crystal & space group & system & theory & remark & result \\
\hline
Y-O bond breaking by HCl(aq) in Y$_{2}$O$_{3}$ modeled as an YCl$_{2}$(H$_{2}$O)-OY(OH)$_{2}$(H$_{2}$O) cluster & - & pathway with the new ligand coordinating to the metal first, 3 additional explicit waters, preformed etchant complex at 1 mol/L & LC-ωPBE-D3(BJ)/SMD//B3LYP-D4 & this method missed its lab check; includes the metal's uptake of water; the metal may hold too few waters; forms with a further bridge, which can be much lower, were left out & Gibbs free energy change from the separated reactants to the product complex at 25 °C -87.7 kJ/mol \\
α-cristobalite SiO$_{2}$(101) slab with 4.9 Si-H terminations per nm² of surface & - & reaction BuSH → SBu* + H* (by S-H scission, opening one of the surface's Si-O bonds; BuSH = butanethiol), supercell area of 1.63 nm² & rev-vdW-DF2//r2SCAN+rVV10 & r2SCAN+rVV10 missed its lab check on barriers & barrier height measured from the adsorbed state 1.64 eV; saddle-point energy relative to the isolated reactants 1.27 eV \\
gaseous Mo(C2H4)(CO)2⁺ & - & doublet, cation of: dicarbonyl(ethylene)molybdenum & ωB97X-D3(BJ) & a ground state's spin is unsure & ZPVE 1.918 eV \\
TiO$_{2}$(001) (anatase, hydroxylated, terminal OH at 4.7 nm⁻²) & - & Cl atom (in ClMoO2; bonded to Mo) of the adsorbed product of the step O-H* + MoO2Cl2 → O-MoO2Cl* + HCl, surface concentration Γ = 0.78 nm⁻² & PBEsol ΔSCF on r2SCAN+rVV10 geometries & not checked against measurements; the real surface's full reconstruction is left out; the product may have lower forms & Cl 2p3/2 core-level shift with respect to Mo-bound Cl in gaseous MoO$_{2}$Cl$_{2}$ -1.89 eV \\
unfunctionalized hexagonal La$_{2}$O$_{3}$(0001) & - & top La atom (originally bonded to 6 O) carrying 3 Cl and 1 PMe3 (the surface has 3 H on its O atoms), cell area 1.20 nm² & r2SCAN+rVV10 & a state may be metastable & Bader charge of the La atom 2.09 e; summed ligand Bader charge -2.30 e; outward atomic displacement of La 0.76 Å; shortest bond distance from the La atom to the surface 2.32 Å; number of unbroken bonds between the La atom and the surface 3 \\
gaseous Pt(CO)2(NH3) & - & name: amminedicarbonylplatinum & ωB97M-V//ωB97X-D3(BJ) & - & root-mean-square orbital radius r$_{rms}$ of the electron removed by vertical ionization 1.7 Å \\
polar orthorhombic (Pca21) Hf0.5Zr0.5O2 with Y on 6.25% of the cation sites, Sc on 6.25% of the cation sites and compensating vacancies on 3.12% of the O sites & - & stress-free, one quasi-random Hf14Zr14Y2Sc2O62 cell & r²SCAN & not checked against measurements; the polar phase is strongly distorted & lattice parameter a 5.231 Å; unit-cell parameter b 5.085 Å; lattice constant c 5.112 Å \\
dissociation of adsorbed Ta(NH$_{2}$)F$_{5}$ to adsorbed TaF$_{5}$ and NH$_{2}$ on N-terminated ε-TaN(10$\bar{1}$1) & - & - & harmonic transition-state theory on r2SCAN+rVV10//rev-vdW-DF2 & the same calculation in rev-vdW-DF2 missed its lab check on barriers; the barrier may be far too high, as the path may not begin at the reactant's lowest pose & log10 of the reverse rate constant in s⁻¹ at 300 °C, per site at unit coverages -6.9 \\
Y-O bond breaking by F⁻(aq) in Y$_{2}$O$_{3}$ modeled as an Y(OH)$_{2}$(H$_{2}$O)-OY(OH)$_{2}$(H$_{2}$O) cluster & - & 3 extra explicit H2O, [etchant] = 1 M, incoming ligand coordinates to the metal first & ωB97M-V/SMD//B3LYP-D4 & this method missed its lab check; includes the metal's uptake of water; the metal may hold too few waters; forms with a further bridge, which can be much lower, were left out & ΔG(separated reactants → reactant complex) at 25 °C -54.8 kJ/mol; relative Gibbs energy of TS1 (Y-F formation, 25 °C, separated reactants taken as zero) -10.3 kJ/mol; G(intermediate) − G(separated reactants) at 25 °C (bond intact, new non-aqua ligand on the metal) -77.5 kJ/mol; Gibbs free energy change ΔG on going from the separated reactants to the second TS (Y–O scission) at 25 °C -8.0 kJ/mol; Gibbs free energy change from the separated reactants to the product complex at 25 °C -8.4 kJ/mol \\
initially bare wurtzite ZnO(10-10), after replacing 4.5 O per nm² by 2 Cl each & - & 1.34 nm² cell & HSE06//r2SCAN+rVV10 & a rebuilt layer, which a real surface needn't reach & valence band maximum of the slab relative to vacuum -7.35 eV; CBM of the slab vs. vacuum -4.84 eV \\
GaEt3 adsorbed on bare Mo(110) & - & coverage 0.89 per nm², reacted: split into GaC4H10 (on Mo) and C2H5 (on Mo), 1 Ga-C bond opened & r2SCAN+rVV10 & this method missed its lab check; other products may be lower & reactive adsorption energy E$_{ads}$ vs. gas-phase adsorbate (more negative = stronger binding) -3.26 eV \\
H-terminated Si(111) (one H per surface Si atom) & - & etch step (*Si)GeH2Cl + HCl(g) → *SiH + GeH2Cl2(g) (HCl breaking the last Ge-Si back bond), in-plane cell area of 1.15 nm² & r2SCAN+rVV10 & - & change in zero-point energy from the adsorbed reactant to the transition state -0.06 eV; change in zero-point energy from the separated reactants to the transition state -0.02 eV; ZPE correction to the reactant adsorption energy 0.04 eV; zero-point correction ΔE$_{ZPE}$ to the energy of reaction from isolated reactants to isolated products 0.05 eV \\
adsorbate-free TiN(100) paired with non-crystalline SiO$_{2}$ bearing 4.1 OH per square nanometre & - & initial uptake of MoCl5 after the inhibitor butylphosphonic acid (100 Pa; a layer with a one-molecule gap in each cell wherever it stays), 10 Pa precursor partial pressure & transition-state theory on rev-vdW-DF2//r2SCAN+rVV10 (no better than guessing on published processes) & this method missed its lab check on sticking probabilities; first steps on ideal surfaces, not a film's selectivity; one patch of a glass that a learned potential made; the limits are for a further step that takes 1 s or no time; the slab has a lower form; this approach missed its lab check on selectivity; uptake on TiN(100) is rough & log₁₀ of uptake rate on TiN(100) over SiO$_{2}$ (lower limit, 250 °C) -5.6; log₁₀ of uptake rate on TiN(100) over SiO$_{2}$ (lower limit, 400 °C) -6.5; log₁₀ of uptake rate on TiN(100) over SiO$_{2}$ (lower limit, 550 °C) -6.2; upper limit of the base-10 logarithm of the uptake rate on TiN(100) relative to SiO$_{2}$ at 250 °C -2.9; upper limit of the base-10 logarithm of the uptake rate on TiN(100) relative to SiO$_{2}$ at 400 °C -3.3; upper limit of the base-10 logarithm of the uptake rate on TiN(100) relative to SiO$_{2}$ at 550 °C -3.6 \\
wurtzite-structure GaN with 16.7% of its cation sites occupied by La & - & cell and ions relaxed to zero stress, one Ga$_{40}$La$_{8}$N$_{48}$ SQS cell, single ferroelectric domain & r²SCAN & not checked against measurements & elastic constant C$_{11}$ 260 GPa; elastic constant C$_{12}$ 123 GPa; elastic constant C$_{13}$ 100 GPa; elastic constant C$_{33}$ 285 GPa; elastic constant C$_{44}$ 67 GPa \\
amorphous HfO2 with 6.7 OH per nm² & - & reaction [C6H13S]* + Hf(NMe2)4 → NMe2* + [C6H13S]Hf(NMe2)3 (Hf(NMe2)4 = tetrakis(dimethylamido)hafnium) at a full inhibitor layer of hexanethiol (bound by HexSH + OH* → C6H13S* + H2O; 4.2 per nm²), less one molecule per cell,, 1.19 nm² cell & optB88-vdW//r2SCAN+rVV10 & not checked against measurements; one patch of a glass that a learned potential made; the separated products may be too high & overall energy change of reaction from isolated reactants to isolated products 0.10 eV \\
Al-Y compound Al$_{2}$Y & #227 & yttrium self-interstitial ($\mathrm{Y_{i}}$) & r²SCAN & not checked against measurements; its lowest form is Y on Al's site plus Al interstitial & effective defect formation energy in the stoichiometric compound at 300 °C 5.09 eV; pairing energy (positive means attraction) for Y on Al's site and Al interstitial 0.88 eV \\
Ru & P63/mmc & - & RPBE on rescaled r2SCAN geometries & not checked against measurements & bulk Sharvin conductance per unit area in the [1$\bar{1}$00] direction at room temperature 1.38 ×10¹⁵ S/m² \\
short-circuited Mo(110)/Pca2_1-Hf$_{0.5}$Zr$_{0.5}$O$_{2}$(001)/Mo(110) heterostructure & - & 8 cation planes thick, ordered alloy, bcc Mo strained to fit the film, abrupt single-domain model, polarization counted from cubic fluorite, polarized from bottom to top, with one O vacancy between cation planes 1 and 2 from the bottom, on a site that is fourfold in the bulk, one per 79 Å², neutral cell & r2SCAN+rVV10 & not checked against measurements; the defect is spread over several sites & relaxed vacancy–Zr nearest-neighbor distance 2.26 Å; relaxed vacancy–O nearest-neighbor distance 1.60 Å; relaxed vacancy–Hf nearest-neighbor distance 2.35 Å \\
ordered Hf$_{0.5}$Zr$_{0.5}$O$_{2}$ & #65 & boron substituting for oxygen (BO), 4j position with 2 Hf + 1 Zr coordination, d$_{mean}$ = 2.10 Å & HSE & an unsure finite-size correction; the host's gap may be too narrow & (5+/3+) thermodynamic transition level above the valence band edge 3.15 eV; (5+/3+) thermodynamic transition level below the conduction band edge 2.17 eV \\
magnesia & - & lithium at an interstitial site ($\mathrm{Li_{i}}$), defect charge +1, concentration 1e20 cm⁻³, carrier-phonon scattering not included & HSE06 (partly with r2SCAN force constants) + T-matrix and Boltzmann transport & the same calculation in r2SCAN missed its lab check on dopants that give free carriers; the defect's scattering is probably a little low & average inverse relaxation time for phonon-defect scattering at 2 THz (force-constant change ΔK only) 3.6 ns⁻¹; average inverse relaxation time for phonon-defect scattering at 3 THz (force-constant change ΔK only) 21 ns⁻¹; average inverse relaxation time for phonon-defect scattering at 4 THz (force-constant change ΔK only) 62 ns⁻¹; average inverse relaxation time for phonon-defect scattering at 6 THz (force-constant change ΔK only) 110 ns⁻¹; average inverse relaxation time for phonon-defect scattering at 8 THz (force-constant change ΔK only) 140 ns⁻¹; average inverse relaxation time for phonon-defect scattering at 12 THz (force-constant change ΔK only) 190 ns⁻¹ \\
SiClCH2CHCH2* → CH2CHCH2* + SiCl* step on the Ni-terminated (100) facet of δ-Ni2Si, indexed with b < a < c & - & - & harmonic transition-state theory on r2SCAN+rVV10//rev-vdW-DF2 & the same calculation in rev-vdW-DF2 missed its lab check on barriers; the surface itself rearranges & log10 of the forward rate constant in s⁻¹ at 200 °C 5.3; log10 of the forward rate constant in s⁻¹ at 300 °C 6.7; log10 of the forward rate constant in s⁻¹ at 400 °C 7.7; log10 of the reverse rate constant in s⁻¹ at 300 °C, per site at unit coverages 7.8 \\
non-crystalline TiSi$_{2}$O$_{6}$ & - & reaction Ti-O + H2O → Ti-OH + H-O of one molecule with one Ti-O bond, at one 1.8 Å bond picked as typical, with the attacked Ti bonded to 5 O, and the leaving O to 1 Si and 1 Ti at an angle of 123° to the bond, with the molecule beside it, before it reacts & r2SCAN+rVV10 & a learned potential made the glass; other bonds change too & q$_{Bader}$(attacked Ti) 2.31 e; partial charge (Bader) on the leaving O -1.36 e; QTAIM charge of the molecule's O atom -1.30 e; Bader charge on the transferred H atom 0.67 e \\
gas-phase reaction InH3(NMe3) → InH3 + NMe3 & - & - & a collision-limit estimate on ωB97M-V//PBE0-D3(BJ) & not checked against measurements & upper bound on log10(k∞/s⁻¹) at 200 °C 7.2; upper bound on log10(k∞/s⁻¹) at 300 °C 8.9; upper bound on log10(k∞/s⁻¹) at 400 °C 10.1 \\
decomposition of chemisorbed or physisorbed Ti(NH)Br$_{2}$ to surface-bound TiNBr$_{2}$ and H on N/Ti-terminated TiN(100) & - & - & optB88-vdW//rev-vdW-DF2 & this method puts whole depositions too far uphill & reaction energy with each species adsorbed separately 0.64 eV \\
copper & #225 & isolated 5.01 nm thick (100) slab, thickness of 28 atomic planes & RPBE on rescaled r2SCAN geometries & this method missed its lab check on elements' work functions & electron work function 4.31 eV \\
ring ligand loss from adsorbed Nb(cyclo[CCHCHCHCH]) to give Nb* and cyclo[CCHCHCHCH]* on the Si termination of NbSi$_{2}$(10$\bar{1}$2) & - & - & harmonic transition-state theory on RPBE//rev-vdW-DF2 & the surface itself rearranges; a much lower path may exist; DFT didn't follow the whole path; the saddle is mainly another motion than the bond's breaking & log10 of the forward rate constant in s⁻¹ at 200 °C -17.4; log10 of the forward rate constant in s⁻¹ at 300 °C -12.1; log10 of the forward rate constant in s⁻¹ at 400 °C -8.3; log10 of the reverse rate constant in s⁻¹ at 300 °C, per site at unit coverages 3.3 \\
intermediate in the aqueous cleavage of the Ga-As bond of Ga(OH)2(H2O)-AsH2 (a cluster model of GaAs) by water & - & 4 further explicit waters, in pure water, hydrolysis; at this point: with the bond whole and no new group other than water on the metal & ωB97M-V/SMD//B3LYP-D4 & - & Wiberg bond index (WBI) for the Ga-As bond to the departing group 0.69; net atomic charge of the gallium centre from intrinsic atomic orbitals 1.20 e; charge of the departing As atom in the intrinsic atomic orbital basis 0.41 e \\
gaseous [AlMe2(OEt)]2 & - & - & PBE0-D3(BJ) & - & dipole moment μ 0.20 D; energy of the highest-lying occupied molecular orbital -6.97 eV; theoretical ΔE$_{HOMO}$-LUMO 6.63 eV; ZPE 751.3 kJ/mol; S°(298 K) 611 J/(mol K); harmonic vibrational frequency of the most intense IR band 717 cm^-1 \\
ZnO (hexagonal, P63mc) with 6.25% Al occupancy on the Zn site (2.6×10²¹ cm⁻³) & - & without spin-orbit coupling, periodic arrangement of neutral dopant atoms, undoped bulk r2SCAN cell dimensions & LAK on r2SCAN geometries & the same calculation in HSE06 missed its lab check & Fermi energy E$_{F}$ above the valence-band maximum (VBM) 3.097 eV; optical band gap widening 1.860 eV; conduction-electron optical mass m$_{opt}$ 0.587 m₀; Drude plasma frequency 2.49 eV \\
gas-phase abstraction pathway from PtCl2(CO)2 + SiH3 to PtCl(CO)2 + SiH3Cl & - & - & r2SCAN-D4//ωB97X-D3(BJ) & the same calculation in ωB97M-V missed its lab check on activation energies; strong spin-orbit coupling is left out & ΔH‡(298 K) relative to separated reactants on the doublet surface -49.2 kJ/mol \\
amorphous In-Ga-Zn-O (In:Ga:Zn = 1:3:2) & - & O atom (bonded to 1 In, 1 Ga and 1 Zn; 2.26 Å from the defect) at an O vacancy (charge +2; the missing O was bonded to 1 In and 3 Ga; nearest metals Ga at 2.2 Å, In at 2.3 Å, Ga at 2.5 Å, Ga at 2.6 Å and Ga at 3.0 Å) & r²SCAN & such values missed their lab check; a learned potential made the glass & ¹⁷O NMR quadrupolar coupling parameter C_Q 4.74 MHz; electric field gradient asymmetry parameter 0.44 \\
L12 Al3Sc & Pm-3m & Mo on Al's site & RPBE & not checked against measurements & lowest principal value of the force dipole tensor (positive when it dilates the crystal) -0.1 eV; median of the three elastic dipole tensor eigenvalues (positive when the crystal tends to expand) -0.1 eV; P$_{1}$ (elastic dipole principal values ordered P$_{1}$ ≥ P$_{2}$ ≥ P$_{3}$, positive for dilatation of the crystal) 3.9 eV \\